Computed values

Task: estimate the DFT-LDA result for tetragonal PbRh₄La₄Si₃ in I4mm (remark: doubtful: it includes the strain energy of another functional's geometry).
Answer: formation enthalpy -0.80 eV atom⁻¹

Task: estimate the GGA-PBEsol result for Mg2GaSi in Amm2.
Answer: formation enthalpy -0.12 eV atom⁻¹

Task: estimate the rSCAN result for trigonal Zr₂HfLi₃Se₆ in P-31m (remark: doubtful: it includes the strain energy of another functional's geometry).
Answer: formation enthalpy -1.53 eV atom⁻¹

Task: estimate the PET-OMat-S (machine-learned potential) result for W8Al3B in P422.
Answer: formation enthalpy 0.10 eV atom⁻¹

Q: What does DFT-LDA give for Zr3Te4Se2 in Cm?
A: The formation enthalpy is -1.09 eV atom⁻¹.

Q: What does MACE-MPA-0 (machine-learned potential) give for monoclinic ordered KTe₀.₅Se₁.₅ in Cc?
A: The formation enthalpy is -0.72 eV atom⁻¹.

Task: estimate the r²SCAN+D3(BJ)-ATM result for trigonal VTi₅CN₅ in P3m1.
Answer: formation enthalpy -1.73 eV atom⁻¹

Task: estimate the rev-vdW-DF2 result for Sb2Se5 in Fdd2 (remark: doubtful: it includes the strain energy of another functional's geometry).
Answer: formation enthalpy 0.00 eV atom⁻¹

Task: estimate the MS2 result for LaGa3Al2 in P-3m1.
Answer: formation enthalpy -0.41 eV atom⁻¹

Task: estimate the SG4 result for tetragonal In₃Pd₂Rh in P4/mmm.
Answer: formation enthalpy -0.50 eV atom⁻¹

Task: estimate the optB88-vdW result for rhombohedral Ga₇P₄As₃ in R3m (remark: doubtful: it includes the strain energy of another functional's geometry).
Answer: formation enthalpy -0.37 eV atom⁻¹

Q: What does BLYP give for Sc2TiZn in P4/mmm (remark: doubtful: it includes the strain energy of another functional's geometry)?
A: The formation enthalpy is -0.15 eV atom⁻¹.